Calculated properties

The initial uptake of bis(ethylbenzene)molybdenum with no inhibitor on pristine Cu(111) compared to a-SiO2 with a surface OH density of 4.1 per nm² (precursor pressure of 10 Pa) was studied in transition-state theory on rev-vdW-DF2//r²SCAN+rVV10 (no better than guessing on published processes) (remark: this method missed its lab check on sticking probabilities; first steps on ideal surfaces, not a film's selectivity; one patch of a glass that a learned potential made; the limits are for a further step that takes 1 s or no time; the slab has a lower form; this approach missed its lab check on selectivity; uptake on Cu(111) is rough; uptake on SiO2 is rough), where its lower bound on log10(r_uptake on Cu(111) / r_uptake on SiO2) at 150 °C equals -1.2, its lower bound on log10(r_uptake on Cu(111) / r_uptake on SiO2) at 250 °C equals -1.0, its lower bound on log10(r_uptake on Cu(111) / r_uptake on SiO2) at 350 °C equals -0.8, its upper estimate of log10 of the uptake rate on Cu(111) relative to SiO2 at 150 °C equals 8.9, its upper estimate of log10 of the uptake rate on Cu(111) relative to SiO2 at 250 °C equals 3.6 and its upper estimate of log10 of the uptake rate on Cu(111) relative to SiO2 at 350 °C equals 5.2.